{"formula": "non-crystalline In–Ga–Zn oxide with [In]:[Ga]:[Zn] = 3:2:1", "case": "O atom (bonded to 2 In, 1 Ga and 1 Zn; 2.84 Å from the defect) at interstitial H (charge +1; as a hydroxyl; nearest metals Ga at 2.4 Å, In at 2.6 Å, Ga at 2.7 Å, Ga at 3.1 Å and Ga at 3.2 Å)", "xc": "r2SCAN", "remark": "not checked against measurements; a learned potential made the glass; includes a lasting rearrangement of the glass; without the cell's charged background, about 0.2 eV higher per unit of positive charge; with the core hole its sign may differ", "O 1s binding energy shift in the initial-state approximation, relative to the O mean in the pristine film [eV]": -0.04, "O 1s binding energy shift in the initial-state approximation, relative to the same atom without the defect [eV]": 0.12}
{"formula": "amorphous In-Ga oxide (In:Ga = 1:1)", "case": "O atom (bonded to 2 In and 2 Ga; 2.84 Å from the defect) at an O vacancy (charge 0; the missing O was bonded to 1 In and 2 Ga; nearest metals In at 1.5 Å, Ga at 1.8 Å, Ga at 2.5 Å, Ga at 3.0 Å and Ga at 3.6 Å)", "xc": "r2SCAN", "remark": "not checked against measurements; a learned potential made the glass; with the core hole its sign may differ", "O 1s binding energy shift in the initial-state approximation, relative to the O mean in the pristine film [eV]": 0.74, "O 1s binding energy shift in the initial-state approximation, relative to the same atom without the defect [eV]": 0.07}
{"formula": "amorphous Ga-Zn oxide (Ga:Zn = 2:1)", "case": "O atom (bonded to 2 Ga and 1 Zn; 3.57 Å from the defect) at interstitial H (charge -1; as a hydroxyl; nearest metals Ga at 2.5 Å, Ga at 2.5 Å, Ga at 2.6 Å, Ga at 3.0 Å and Ga at 3.1 Å)", "xc": "r2SCAN", "remark": "not checked against measurements; a learned potential made the glass; metals trap two of the electrons; includes a lasting rearrangement of the glass; without the cell's charged background, about 0.2 eV higher per unit of positive charge; with the core hole its sign may differ", "O 1s binding energy shift in the initial-state approximation, relative to the O mean in the pristine film [eV]": 0.14, "O 1s binding energy shift in the initial-state approximation, relative to the same atom without the defect [eV]": -0.13}
{"formula": "amorphous indium zinc oxide with an atomic In:Zn ratio of 5:1", "case": "O atom (bonded to 1 In and 3 Zn; 3.70 Å from the defect) at interstitial H (charge -1; as a hydroxyl; nearest metals Zn at 2.5 Å, In at 2.6 Å, In at 2.6 Å, In at 2.7 Å and In at 3.1 Å)", "xc": "r2SCAN", "remark": "not checked against measurements; a learned potential made the glass; it may ionize in a larger cell; metals trap two of the electrons, and in HSE06 such forms are almost never as stable as charge +1; includes a lasting rearrangement of the glass; without the cell's charged background, about 0.2 eV higher per unit of positive charge; with the core hole its sign may differ", "O 1s binding energy shift in the initial-state approximation, relative to the O mean in the pristine film [eV]": -0.39, "O 1s binding energy shift in the initial-state approximation, relative to the same atom without the defect [eV]": -0.21}
{"formula": "amorphous gallium zinc oxide with an atomic Ga:Zn ratio of 5:1", "case": "O atom (bonded to 2 Ga and 1 Zn; 3.85 Å from the defect) at an O vacancy with one H 2.1 Å away (charge -1; as H on metal; the missing O was bonded to 3 Ga; the metals nearest to the vacant site are Ga at 1.5 Å, Ga at 1.6 Å, Ga at 2.1 Å, Ga at 3.2 Å and Zn at 3.3 Å)", "xc": "r2SCAN", "remark": "not checked against measurements; a learned potential made the glass; metals trap two of the electrons; without the cell's charged background, about 0.2 eV higher per unit of positive charge; with the core hole its sign may differ", "O 1s binding energy shift in the initial-state approximation, relative to the O mean in the pristine film [eV]": -0.03, "O 1s binding energy shift in the initial-state approximation, relative to the same atom without the defect [eV]": -0.09}
{"formula": "amorphous indium zinc oxide with an atomic In:Zn ratio of 2:1", "case": "O atom (neighbours Zn at 2.05 Å (which has 4 O), In at 2.10 Å (5 O), In at 2.22 Å (7 O), In at 2.24 Å (5 O); 3.9 Å from the defect) at an O vacancy holding one H (charge +1; as H on metal; the missing O was bonded to 4 In and 1 Zn; nearest metals Zn at 2.1 Å, In at 2.3 Å, In at 2.3 Å, In at 2.5 Å and In at 2.7 Å)", "xc": "r2SCAN", "remark": "not checked against measurements; a learned potential made the glass; without the cell's charged background, about 0.2 eV higher per unit of positive charge; with the core hole its sign may differ", "O 1s binding energy shift in the initial-state approximation, relative to the O mean in the pristine film [eV]": 0.48, "O 1s binding energy shift in the initial-state approximation, relative to the same atom without the defect [eV]": 0.30}
{"formula": "non-crystalline In–Ga–Zn oxide with [In]:[Ga]:[Zn] = 2:3:1", "case": "O atom (bonded to 3 In and 1 Zn; 2.65 Å from the defect) at an O vacancy with one H 3.4 Å away (charge -1; as H on metal; the missing O was bonded to 2 In, 1 Ga and 1 Zn; the metals nearest to the vacant site are In at 1.5 Å, In at 1.8 Å, In at 2.6 Å, In at 2.8 Å and Ga at 3.4 Å)", "xc": "r2SCAN", "remark": "not checked against measurements; a learned potential made the glass; metals trap two of the electrons, and in HSE06 such forms are almost never as stable as charge +1; without the cell's charged background, about 0.2 eV higher per unit of positive charge; with the core hole its sign may differ", "O 1s binding energy shift in the initial-state approximation, relative to the O mean in the pristine film [eV]": 0.07, "O 1s binding energy shift in the initial-state approximation, relative to the same atom without the defect [eV]": 0.28}
{"formula": "non-crystalline In–Ga–Zn oxide with [In]:[Ga]:[Zn] = 5:1:6", "case": "O atom (bonded to 2 In, 1 Ga and 1 Zn; 2.63 Å from the defect) at an O vacancy with one H 2.5 Å away (charge -1; as H on metal; the missing O was bonded to 3 In; the metals nearest to the vacant site are In at 1.9 Å, In at 2.2 Å, In at 2.4 Å, In at 2.5 Å and Ga at 3.6 Å)", "xc": "r2SCAN", "remark": "not checked against measurements; a learned potential made the glass; it may ionize in a larger cell; metals trap two of the electrons, and in HSE06 such forms are almost never as stable as charge +1; includes a lasting rearrangement of the glass; without the cell's charged background, about 0.2 eV higher per unit of positive charge; with the core hole its sign may differ", "O 1s binding energy shift in the initial-state approximation, relative to the O mean in the pristine film [eV]": 0.53, "O 1s binding energy shift in the initial-state approximation, relative to the same atom without the defect [eV]": 0.17}
{"formula": "amorphous In-Ga oxide (In:Ga = 1:2)", "case": "O atom (bonded to 1 In and 2 Ga; 3.11 Å from the defect) at an O vacancy (charge 0; the missing O was bonded to 1 In and 2 Ga; nearest metals In at 1.7 Å, Ga at 1.8 Å, Ga at 2.8 Å, Ga at 3.1 Å and In at 3.3 Å)", "xc": "r2SCAN", "remark": "not checked against measurements; a learned potential made the glass; includes a lasting rearrangement of the glass; with the core hole its sign may differ", "O 1s binding energy shift in the initial-state approximation, relative to the O mean in the pristine film [eV]": 0.18, "O 1s binding energy shift in the initial-state approximation, relative to the same atom without the defect [eV]": -0.08}
{"formula": "non-crystalline In–Ga–Zn oxide with [In]:[Ga]:[Zn] = 1:1:2", "case": "O atom (bonded to 1 In, 1 Ga and 1 Zn; 2.66 Å from the defect) at interstitial H (charge -1; as H on metal; nearest metals Ga at 1.6 Å, In at 2.2 Å, Zn at 2.6 Å, Zn at 2.7 Å and Ga at 3.6 Å)", "xc": "r2SCAN", "remark": "not checked against measurements; a learned potential made the glass; usually not the lowest form at this charge; includes a lasting rearrangement of the glass; without the cell's charged background, about 0.2 eV higher per unit of positive charge; with the core hole its sign may differ", "O 1s binding energy shift in the initial-state approximation, relative to the O mean in the pristine film [eV]": -0.17, "O 1s binding energy shift in the initial-state approximation, relative to the same atom without the defect [eV]": 0.10}
{"formula": "non-crystalline In–Ga–Zn oxide with [In]:[Ga]:[Zn] = 2:1:3", "case": "O atom (bonded to 1 In and 3 Zn; 3.43 Å from the defect) at an O vacancy holding one H (charge +1; as H on metal; the missing O was bonded to 3 In and 1 Zn; nearest metals In at 2.0 Å, Zn at 2.3 Å, In at 2.4 Å, In at 2.5 Å and Zn at 2.8 Å)", "xc": "r2SCAN", "remark": "not checked against measurements; a learned potential made the glass; without the cell's charged background, about 0.2 eV higher per unit of positive charge; with the core hole its sign may differ", "O 1s binding energy shift in the initial-state approximation, relative to the O mean in the pristine film [eV]": 0.46, "O 1s binding energy shift in the initial-state approximation, relative to the same atom without the defect [eV]": 0.23}
{"formula": "amorphous In-Ga oxide (In:Ga = 2:1)", "case": "O atom (bonded to 2 In and 1 Ga; 3.56 Å from the defect) at an O vacancy holding one H (charge +1; as H on metal; the missing O was bonded to 3 In and 1 Ga; nearest metals In at 2.2 Å, In at 2.2 Å, In at 2.2 Å, Ga at 2.3 Å and Ga at 4.0 Å)", "xc": "r2SCAN", "remark": "not checked against measurements; a learned potential made the glass; without the cell's charged background, about 0.2 eV higher per unit of positive charge; with the core hole its sign may differ", "O 1s binding energy shift in the initial-state approximation, relative to the O mean in the pristine film [eV]": 0.40, "O 1s binding energy shift in the initial-state approximation, relative to the same atom without the defect [eV]": 0.18}
{"formula": "non-crystalline In–Ga–Zn oxide with [In]:[Ga]:[Zn] = 4:1:1", "case": "O atom (bonded to 1 In, 2 Ga and 1 Zn; 3.05 Å from the defect) at an O vacancy with one H 3.5 Å away (charge -1; as H on metal; the missing O was bonded to 2 In and 1 Ga; the metals nearest to the vacant site are In at 1.7 Å, In at 1.8 Å, In at 2.1 Å, In at 3.0 Å and In at 3.6 Å)", "xc": "r2SCAN", "remark": "not checked against measurements; a learned potential made the glass; it may ionize in a larger cell; metals trap two of the electrons, and in HSE06 such forms are almost never as stable as charge +1; without the cell's charged background, about 0.2 eV higher per unit of positive charge; with the core hole its sign may differ", "O 1s binding energy shift in the initial-state approximation, relative to the O mean in the pristine film [eV]": -0.05, "O 1s binding energy shift in the initial-state approximation, relative to the same atom without the defect [eV]": 0.07}
{"formula": "amorphous In-Ga-Zn oxide (In:Ga:Zn = 1:2:1)", "case": "O atom (bonded to 1 In, 1 Ga and 1 Zn; 2.55 Å from the defect) at interstitial H (charge -1; as a hydroxyl; nearest metals In at 2.5 Å, Zn at 2.6 Å, In at 2.7 Å, In at 2.7 Å and Zn at 2.8 Å)", "xc": "r2SCAN", "remark": "not checked against measurements; a learned potential made the glass; it may ionize in a larger cell; metals trap two of the electrons, and in HSE06 such forms are almost never as stable as charge +1; includes a lasting rearrangement of the glass; without the cell's charged background, about 0.2 eV higher per unit of positive charge; with the core hole its sign may differ", "O 1s binding energy shift in the initial-state approximation, relative to the O mean in the pristine film [eV]": -0.30, "O 1s binding energy shift in the initial-state approximation, relative to the same atom without the defect [eV]": -0.35}
{"formula": "amorphous In-Ga-Zn oxide (In:Ga:Zn = 2:1:2)", "case": "O atom (bonded to 2 Ga and 1 Zn; 2.66 Å from the defect) at an O vacancy with one H 2.2 Å away (charge -1; as H on metal; the missing O was bonded to 2 In and 1 Zn; the metals nearest to the vacant site are Zn at 1.7 Å, In at 2.0 Å, In at 2.4 Å, Zn at 2.9 Å and Ga at 3.5 Å)", "xc": "r2SCAN", "remark": "not checked against measurements; a learned potential made the glass; metals trap two of the electrons, and in HSE06 such forms are almost never as stable as charge +1; without the cell's charged background, about 0.2 eV higher per unit of positive charge; with the core hole its sign may differ", "O 1s binding energy shift in the initial-state approximation, relative to the O mean in the pristine film [eV]": 0.69, "O 1s binding energy shift in the initial-state approximation, relative to the same atom without the defect [eV]": 0.39}
{"formula": "amorphous InGaZnO4 quenched at 3 K/ps", "case": "O atom (bonded to 1 In, 1 Ga and 1 Zn; 2.47 Å from the defect) at interstitial H (charge -1; as H on metal; nearest metals Zn at 1.6 Å, Ga at 1.7 Å, Zn at 3.0 Å, Ga at 3.2 Å and In at 3.3 Å)", "xc": "r2SCAN", "remark": "not checked against measurements; a learned potential made the glass; usually not the lowest form at this charge; without the cell's charged background, about 0.2 eV higher per unit of positive charge; with the core hole its sign may differ", "O 1s binding energy shift in the initial-state approximation, relative to the O mean in the pristine film [eV]": -0.10, "O 1s binding energy shift in the initial-state approximation, relative to the same atom without the defect [eV]": -0.37}
{"formula": "amorphous gallium zinc oxide with an atomic Ga:Zn ratio of 1:5", "case": "O atom (bonded to 1 Ga and 3 Zn; 3.05 Å from the defect) at an O vacancy (charge +2; the missing O was bonded to 1 Ga and 2 Zn; nearest metals Zn at 2.0 Å, Zn at 2.7 Å, Ga at 2.7 Å, Zn at 2.8 Å and Zn at 3.0 Å)", "xc": "r2SCAN", "remark": "not checked against measurements; a learned potential made the glass; includes a lasting rearrangement of the glass; without the cell's charged background, about 0.2 eV higher per unit of positive charge; with the core hole its sign may differ", "O 1s binding energy shift in the initial-state approximation, relative to the O mean in the pristine film [eV]": 0.12, "O 1s binding energy shift in the initial-state approximation, relative to the same atom without the defect [eV]": 0.26}
{"formula": "amorphous gallium zinc oxide with an atomic Ga:Zn ratio of 1:2", "case": "O atom (bonded to 1 Ga and 2 Zn; 3.20 Å from the defect) at an O vacancy with one H 4.0 Å away (charge -1; as H on metal; the missing O was bonded to 1 Ga and 2 Zn; the metals nearest to the vacant site are Zn at 1.4 Å, Zn at 1.7 Å, Ga at 2.1 Å, Ga at 3.1 Å and Zn at 3.2 Å)", "xc": "r2SCAN", "remark": "not checked against measurements; a learned potential made the glass; metals trap two of the electrons, and in HSE06 such forms are almost never as stable as charge +1; without the cell's charged background, about 0.2 eV higher per unit of positive charge; with the core hole its sign may differ", "O 1s binding energy shift in the initial-state approximation, relative to the O mean in the pristine film [eV]": -0.12, "O 1s binding energy shift in the initial-state approximation, relative to the same atom without the defect [eV]": 0.02}
{"formula": "amorphous In-Ga-Zn oxide (In:Ga:Zn = 1:3:2)", "case": "O atom (bonded to 1 In, 1 Ga and 2 Zn; 2.62 Å from the defect) at an O vacancy holding two H (charge 0; as two H on metals; the missing O was bonded to 2 Ga and 2 Zn; nearest metals Zn at 1.9 Å, Ga at 2.0 Å, Ga at 2.1 Å, Zn at 2.4 Å and Zn at 3.4 Å)", "xc": "r2SCAN", "remark": "not checked against measurements; a learned potential made the glass; with the core hole its sign may differ", "O 1s binding energy shift in the initial-state approximation, relative to the O mean in the pristine film [eV]": 0.51, "O 1s binding energy shift in the initial-state approximation, relative to the same atom without the defect [eV]": -0.07}
{"formula": "amorphous indium gallium oxide with an atomic In:Ga ratio of 3:1", "case": "O atom (bonded to 3 In and 1 Ga; 3.43 Å from the defect) at interstitial H (charge -1; as a hydroxyl; nearest metals In at 2.5 Å, In at 2.5 Å, In at 2.8 Å, In at 3.0 Å and In at 3.3 Å)", "xc": "r2SCAN", "remark": "not checked against measurements; a learned potential made the glass; it may ionize in a larger cell; metals trap two of the electrons, and in HSE06 such forms are almost never as stable as charge +1; includes a lasting rearrangement of the glass; without the cell's charged background, about 0.2 eV higher per unit of positive charge; with the core hole its sign may differ", "O 1s binding energy shift in the initial-state approximation, relative to the O mean in the pristine film [eV]": 0.14, "O 1s binding energy shift in the initial-state approximation, relative to the same atom without the defect [eV]": -0.29}
{"formula": "amorphous In-Ga-Zn oxide (In:Ga:Zn = 1:4:1)", "case": "O atom (bonded to 3 Ga and 1 Zn; 3.95 Å from the defect) at interstitial H (charge +1; as a hydroxyl; nearest metals Ga at 2.4 Å, Zn at 2.5 Å, In at 2.6 Å, In at 2.8 Å and Zn at 3.4 Å)", "xc": "r2SCAN", "remark": "not checked against measurements; a learned potential made the glass; without the cell's charged background, about 0.2 eV higher per unit of positive charge; with the core hole its sign may differ", "O 1s binding energy shift in the initial-state approximation, relative to the O mean in the pristine film [eV]": 0.43, "O 1s binding energy shift in the initial-state approximation, relative to the same atom without the defect [eV]": 0.07}
{"formula": "amorphous In-Zn oxide (In:Zn = 1:5)", "case": "O atom (bonded to 4 Zn; 3.94 Å from the defect) at an O vacancy (charge +2; the missing O was bonded to 4 Zn; nearest metals Zn at 1.7 Å, Zn at 2.4 Å, Zn at 2.7 Å, Zn at 2.9 Å and In at 3.1 Å)", "xc": "r2SCAN", "remark": "not checked against measurements; a learned potential made the glass; includes a lasting rearrangement of the glass; without the cell's charged background, about 0.2 eV higher per unit of positive charge; with the core hole its sign may differ", "O 1s binding energy shift in the initial-state approximation, relative to the O mean in the pristine film [eV]": -0.04, "O 1s binding energy shift in the initial-state approximation, relative to the same atom without the defect [eV]": -0.12}
{"formula": "non-crystalline In–Ga–Zn oxide with [In]:[Ga]:[Zn] = 1:3:6", "case": "O atom (bonded to 1 In, 1 Ga and 2 Zn; 3.36 Å from the defect) at interstitial H (charge -1; as a hydroxyl; nearest metals Zn at 2.3 Å, Zn at 2.4 Å, Ga at 2.6 Å, Zn at 2.6 Å and In at 3.0 Å)", "xc": "r2SCAN", "remark": "not checked against measurements; a learned potential made the glass; metals trap two of the electrons, and in HSE06 such forms are almost never as stable as charge +1; includes a lasting rearrangement of the glass; without the cell's charged background, about 0.2 eV higher per unit of positive charge; with the core hole its sign may differ", "O 1s binding energy shift in the initial-state approximation, relative to the O mean in the pristine film [eV]": -0.42, "O 1s binding energy shift in the initial-state approximation, relative to the same atom without the defect [eV]": -0.57}
{"formula": "non-crystalline In–Ga–Zn oxide with [In]:[Ga]:[Zn] = 10:1:1", "case": "O atom (bonded to 3 In and 1 Ga; 3.79 Å from the defect) at two interstitial H from a split H2 (charge 0; as one H on metal and a hydroxyl; the metals nearest to either H are In at 1.9 Å, In at 2.0 Å, In at 2.5 Å, In at 2.6 Å and In at 2.7 Å)", "xc": "r2SCAN", "remark": "not checked against measurements; a learned potential made the glass; with the core hole its sign may differ", "O 1s binding energy shift in the initial-state approximation, relative to the O mean in the pristine film [eV]": 0.29, "O 1s binding energy shift in the initial-state approximation, relative to the same atom without the defect [eV]": -0.01}
{"formula": "glassy In2O3", "case": "O atom (bonded to 3 In; 3.45 Å from the defect) at an O vacancy (charge +2; the missing O was bonded to 4 In; nearest metals In at 2.1 Å, In at 2.1 Å, In at 2.6 Å, In at 3.0 Å and In at 3.5 Å)", "xc": "r2SCAN", "remark": "not checked against measurements; a learned potential made the glass; without the cell's charged background, about 0.2 eV higher per unit of positive charge; with the core hole its sign may differ", "O 1s binding energy shift in the initial-state approximation, relative to the O mean in the pristine film [eV]": 0.03, "O 1s binding energy shift in the initial-state approximation, relative to the same atom without the defect [eV]": 0.21}
{"formula": "amorphous indium zinc oxide with an atomic In:Zn ratio of 1:1", "case": "O atom (bonded to 2 In and 2 Zn; 2.70 Å from the defect) (the lower in shift of 2 such) at an O vacancy with one H 4.6 Å away (charge -1; as H on metal; the missing O was bonded to 3 In and 1 Zn; the metals nearest to the vacant site are In at 1.7 Å, In at 2.3 Å, In at 2.5 Å, In at 2.5 Å and Zn at 3.5 Å)", "xc": "r2SCAN", "remark": "not checked against measurements; a learned potential made the glass; it may ionize in a larger cell; metals trap two of the electrons, and in HSE06 such forms are almost never as stable as charge +1; without the cell's charged background, about 0.2 eV higher per unit of positive charge; with the core hole its sign may differ", "O 1s binding energy shift in the initial-state approximation, relative to the O mean in the pristine film [eV]": -0.02, "O 1s binding energy shift in the initial-state approximation, relative to the same atom without the defect [eV]": -0.03}
{"formula": "amorphous gallium zinc oxide with an atomic Ga:Zn ratio of 1:1", "case": "O atom (bonded to 1 Ga and 2 Zn; 2.77 Å from the defect) at an O vacancy holding one H (charge +1; as H on metal; the missing O was bonded to 1 Ga and 2 Zn; nearest metals Ga at 1.7 Å, Zn at 2.0 Å, Zn at 2.2 Å, Zn at 2.9 Å and Zn at 3.8 Å)", "xc": "r2SCAN", "remark": "not checked against measurements; a learned potential made the glass; without the cell's charged background, about 0.2 eV higher per unit of positive charge; with the core hole its sign may differ", "O 1s binding energy shift in the initial-state approximation, relative to the O mean in the pristine film [eV]": 0.01, "O 1s binding energy shift in the initial-state approximation, relative to the same atom without the defect [eV]": 0.41}